First-principles data

Crystal; System; Method; Remark; Initial-state O 1s BE with the defect minus that without it, for one atom 2.6 Å from the defect center [eV]; Initial-state O 1s BE with the defect minus that without it, for one atom 2.7 Å from the defect center [eV]; Initial-state Hf 4f BE with the defect minus that without it, for one atom 2.9 Å from the defect center [eV]; Initial-state Hf 4f BE with the defect minus that without it, for one atom 3.0 Å from the defect center [eV]; Initial-state Hf 4f BE with the defect minus that without it, for one atom 3.2 Å from the defect center [eV]; Defect-induced O 1s core-level binding energy shift (initial-state approximation, single atom at 3.7 Å from the defect centre, lower-valued of 2 groups there) [eV]
(001)-oriented monoclinic HfO₂ on amorphous SiO₂; "interstitial H (charge -1; 1.2 Å into the monoclinic HfO2 from the interface; nearest its centre are H at 0.0 Å, Hf at 2.0 Å and Hf at 2.0 Å) in a stack"; PBEsol on HSE06 geometries; "atoms' shifts narrowly missed their lab check; one small model of the interface"; -0.19; -0.24; -0.20; -0.25; -0.30; -0.46